Simulation summary

Crystal	Space group	System	Functional	Remark	Result
NiCoFeMn	Pmmm	at 3 GPa	vdW-DF-C09	-	electronic density of states near the Fermi level (within about 0.4 eV) 1.337 states/eV per atom; highest spin moment of any atom 2.042 μB
RhMnAsO	Pmmn	spins parallel	GAM	-	electronic density of states near the Fermi level (within about 0.4 eV) 0.252 states/eV per atom; highest spin moment of any atom 4.365 μB
Pt₉Ti₂Mg	P4/mmm	-	HISS	-	electronic density of states near the Fermi level (within about 0.4 eV) 0.376 states/eV per atom
Ga₂Sb₄N₃P₃	P3m1	on the lattice of Ga2Al4N3P3	r2SCAN	-	electronic density of states near the Fermi level (within about 0.4 eV) 0.279 states/eV per atom
Si₃GeSn₂	P3m1	-	mBEEF	-	electronic density of states near the Fermi level (within about 0.4 eV) 0.145 states/eV per atom
WHfO₄	I4₁md	-	TPSS	-	electronic density of states near the Fermi level (within about 0.4 eV) 0.385 states/eV per atom
FeGe₆Se₃Te₄	R3m	-	rev-vdW-DF2	-	electronic density of states near the Fermi level (within about 0.4 eV) 0.359 states/eV per atom; spin polarization near EF -44.02 %; highest spin moment of any atom 3.066 μB
ZnPt₆Co₄Fe	Pmm2	-	PBEsol	-	electronic density of states near the Fermi level (within about 0.4 eV) 1.038 states/eV per atom; spin polarization near EF -53.31 %; highest spin moment of any atom 2.955 μB
Sn₂AlIn₂Mg	Ibam	-	LDA	doubtful	electronic density of states near the Fermi level (within about 0.4 eV) 0.347 states/eV per atom
PtTiSe₄	P3̄m1	-	optB88-vdW	-	electronic density of states near the Fermi level (within about 0.4 eV) 0.329 states/eV per atom
Ta₅VC₆	C2/m	on the lattice of VZr5C6	BEEF-vdW	-	electronic density of states near the Fermi level (within about 0.4 eV) 0.468 states/eV per atom
ZrHf₅Se₈	P1	-	WC	-	electronic density of states near the Fermi level (within about 0.4 eV) 0.501 states/eV per atom
Ta₂Nb₂S₇Te	Pm	-	rVV10	-	electronic density of states near the Fermi level (within about 0.4 eV) 0.676 states/eV per atom; modulus of rigidity (Hill average) 20.53 GPa; isotropic Young's modulus in the Voigt–Reuss–Hill (VRH) scheme 53.69 GPa; Poisson's ratio νH in the Hill approximation 0.308
WNb₄Se₁₀	R3m	+3% biaxial strain in the (0001) plane, other dimensions held	rVV10	-	electronic density of states near the Fermi level (within about 0.4 eV) 0.651 states/eV per atom; E(ε) − E(0) 21.97 meV per atom; average in-plane normal stress (+ tensile, − compressive) 4.959 GPa
Zr₃NbSe₆Te₂	P3m1	-	OFR2	-	electronic density of states near the Fermi level (within about 0.4 eV) 0.503 states/eV per atom
Ta2Re2STe7	P3m1	-	r2SCAN	-	electronic density of states near the Fermi level (within about 0.4 eV) 0.485 states/eV per atom; spin polarization near EF 13.69 %; highest spin moment of any atom 0.806 μB